## Si substituting for Hf at the (101) twin boundary in monoclinic HfO2, substituting on the most compressed Hf site, charge 0, one solute atom per 0.82 nm²
r²SCAN results
remark: not checked against measurements
segregation energy from a substitutional site in bulk HfO2 (negative if bound): -0.61 eV